Simulation summary

[rev-vdW-DF2] Cr3InO4Cl4 (space group Fmm2, No. 42) (remark: doubtful): average electron effective mass = 1.48 m_0
[PBE+D3] Zn6Te3S2Se (space group P-4m2, No. 115): average electron effective mass = 0.12 m_0
[LDA (VWN)] 3R-MoS2 (space group R3m, No. 160), free-standing 2D crystal, 3 layers: average electron effective mass = 0.72 m_0
[GGA-PBE] ScYP2O8 (space group I-4m2, No. 119): average electron effective mass = 3.23 m_0
[GGA-PBE] AlInS3 (space group R3c, No. 161): average electron effective mass = 0.13 m_0
[rev-vdW-DF2] ScGe2SbS5 (space group P3m1, No. 156), free-standing 2D crystal, 1 layer: average electron effective mass = 1.11 m_0
[PW91] Zn3Cd2MgO6 (space group R3, No. 146): average electron effective mass = 0.15 m_0
[GGA-PBEsol] Al3ScGaInN6 (space group Cm, No. 8): average electron effective mass = 0.24 m_0
[GGA-PBEsol] Zr2GeSi3N8 (space group Pm, No. 6) (remark: doubtful): average electron effective mass = 0.93 m_0
[r²SCAN] AlIn2Sc2N5 (space group C2/m, No. 12): average electron effective mass = 0.55 m_0
[vdW-DF] ZnMnCl4 (space group C2/m, No. 12), free-standing 2D crystal, 1 layer (remark: doubtful): average electron effective mass = 1.79 m_0
[GGA-PBEsol] AlIn2B3N6 (space group P31m): average electron effective mass = 0.31 m_0